formula	space group	functional	result
Zr₄SbAsP₂	P-6m2	r2SCAN	ρλ product along the least favorable axis 65.1 ×10⁻¹⁶ Ω m²
CdZnPdF₆	P-31c	r2SCAN	antiferromagnetic ordering temperature 1.8 K; mean-field critical temperature 2.6 K; Weiss temperature -4.4 K; bandwidth of the spin-wave dispersion 0.90 meV; maximum magnon propagation speed 0.64 km/s; lowest magnon propagation speed 0.24 km/s
LaPd₂Bi₂	P4/nmm	r²SCAN+rVV10	L* value 77; color coordinate a* -4; b* value 6; CIELAB chroma C* 7
K₃AgF₇	Cm	r²SCAN shifted to the HSE06 gap	long-wavelength refractive index 1.72; electronic dielectric constant 2.97; n at 589 nm 2.08; optical birefringence (λ → ∞) 0.115; optical anisotropy Δn (589 nm) 0.655; photon energy hν at the 1 per micron onset of direct absorption 2.16 eV
Rb₃CoO₂	Pnma	r2SCAN	electron m* (∥ b) 1.3 m_e; m_e* along a 1.7 m_e; effective electron mass in the c direction 1.9 m_e
Ca3Au8Sn	R3m	r2SCAN	bare Drude plasma energy 3.04 eV; unscreened plasma energy (minimum over polarisation directions) 2.93 eV; energy of the lowest plasmon mode 9.30 eV; Q_LSP (−ε′/ε″) at 633 nm 0.73; solar energy absorption of an opaque layer 33 %; VLT (10 nm film) 33 %
Cs₂Mg₃AcF₁₂	R-3m	r2SCAN	μ_0M_s 0.040 T; P(E_F) -100 %
CaAgSn	P-6m2	r2SCAN	electronic density of states N(E_F) with SO coupling 0.21 per eV per atom
YAgF₄	I4₁md	r2SCAN	electric field gradient V_zz at Ag -9.87 ×10²¹ V/m²; electric field gradient asymmetry η at the silver nucleus 0.75; electric field gradient V_zz at Y -4.34 ×10²¹ V/m²; electric field gradient asymmetry η at the yttrium nucleus 0.74
YFe	P6₃/mmc	r²SCAN+rVV10	absorption cross section per unit volume of a small sphere in water from 400 to 700 nm 16 μm²/μm³; absorption cross section per unit volume of a small sphere in water from 700 to 1350 nm 5.9 μm²/μm³
CsBe₂Cl₅	C2	r²SCAN+rVV10	electron m* (∥ b) 0.50 m_e; electron effective mass m_e* at 17° from the (001) normal 0.55 m_e; effective electron mass at 17° to the a direction 0.60 m_e
Np₂N₃	Ia-3	r2SCAN	optical reflectivity R at 450 nm 29 %; optical reflectivity R at 550 nm 27 %; optical reflectivity R at 633 nm 29 %; optical reflectivity R at 650 nm 29 %